PBEsol run on MgCdZnSe3 (space group P3m1), neutral selenium-site vacancy (next to 3 Cd and 1 Zn), 48-atom cell, from the pure elements finished: defect formation energy = 2.61 eV
PBEsol run on SrPd2Ga (space group R-3m), neutral strontium-site vacancy (16-fold site), 48-atom cell, from the pure elements finished: defect formation energy = 1.96 eV
r2SCAN+rVV10 run on In3Al3PAs5 (space group P1), neutral aluminum self-interstitial, 36-atom cell, from the pure elements (remark: doubtful) finished: defect formation energy = 3.45 eV
r2SCAN run on orthorhombic perovskite LaMnO3, neutral antisite manganese on the lanthanum sublattice, 40-atom cell, from the pure elements (remark: doubtful) finished: defect formation energy = 5.44 eV
PET-OMAD-S (machine-learned potential) run on La3IrPd2Sn3 (space group P-62m), neutral lanthanum self-interstitial, 27-atom cell, from the pure elements (remark: doubtful: the cell's symmetry or starting geometry may have kept it from a lower structure) finished: defect formation energy = 3.93 eV
HSE06 run on InPO4 (space group I41/amd), neutral indium-site vacancy, 36-atom cell, from the pure elements (remark: doubtful: it includes the strain energy of another functional's geometry) finished: defect formation energy = 10.48 eV
rMS-RPBEl run on CdZn5S5Se (space group Cm), neutral antisite selenium on the sulfur sublattice (site 3 of 5), 36-atom cell, from the pure elements (remark: doubtful: it includes the strain energy of another functional's geometry) finished: defect formation energy = 0.24 eV
BEEF-vdW run on WCu4 (space group Pm), neutral interstitial oxygen atom, 30-atom cell, Cu-rich (remark: doubtful: it includes the strain energy of another functional's geometry) finished: defect formation energy = -1.71 eV
PET-OMat-S (machine-learned potential) run on Cr4SnSe8 (space group F-43m), neutral chromium-site vacancy, 26-atom cell, from the pure elements finished: defect formation energy = 2.26 eV
PET-OMat-S (machine-learned potential) run on NbW3 (space group Fm-3m), neutral Nb-on-W antisite (next to 4 Nb and 4 W), 32-atom cell, W-rich finished: defect formation energy = 0.21 eV
LDA run on LiOH (space group P4/nmm), neutral hydrogen-site vacancy, 24-atom cell, from the pure elements (remark: doubtful: it includes the strain energy of another functional's geometry) finished: defect formation energy = 3.60 eV
r2SCAN+SOC run on ScMoB2 (space group Amm2), neutral antisite scandium on the molybdenum sublattice, 28-atom cell, from the pure elements finished: defect formation energy = 0.56 eV